Relaxed structures from a DFT study of gaseous LaEt3; name: triethyllanthanum

They can include metastable forms and fragments. An ion may have rearranged or come apart. Learned potentials proposed many of the starting structures.

The cation of LaEt3 (6 C, 15 H and 1 La atoms, charge +1, doublet), relaxed in ωB97X-D3(BJ):
22
pbc="F F F"
La 0.039 0.571 -0.501
C -0.661 1.962 1.879
C 0.388 0.859 1.854
H -1.093 2.232 0.856
H -1.562 1.709 2.457
H -0.285 2.93 2.242
H 0.102 -0.012 2.464
H 1.379 1.212 2.184
C -2.616 -0.368 -0.889
C -1.429 -1.31 -0.748
H -3.193 -0.504 -1.816
H -3.318 -0.407 -0.043
H -2.341 0.741 -0.933
H -1.284 -1.943 -1.638
H -1.506 -1.958 0.139
C 2.326 -1.214 -0.622
C 2.564 -0.178 -1.672
H 3.165 -1.937 -0.602
H 1.426 -1.831 -0.812
H 2.289 -0.797 0.403
H 2.359 -0.409 -2.724
H 3.252 0.653 -1.474

The anion of LaEt3 (6 C, 15 H and 1 La atoms, charge -1, doublet), relaxed in ωB97X-D3(BJ):
22
pbc="F F F"
La 0.651 -0.883 -1.049
C 1.136 -0.57 1.939
C 1.074 -1.93 1.228
H 1.582 0.225 1.298
H 1.735 -0.538 2.871
H 0.126 -0.207 2.207
H 0.415 -2.634 1.768
H 2.084 -2.39 1.199
C 0.407 2.131 -0.786
C 1.707 1.424 -1.198
H 0.294 3.178 -1.134
H -0.5 1.613 -1.174
H 0.291 2.157 0.314
H 2.568 1.799 -0.616
H 1.926 1.625 -2.268
C -2.219 -0.636 -0.063
C -1.841 -0.778 -1.545
H -3.229 -0.998 0.215
H -2.165 0.418 0.27
H -1.531 -1.201 0.608
H -2.365 -0.028 -2.164
H -2.145 -1.778 -1.92
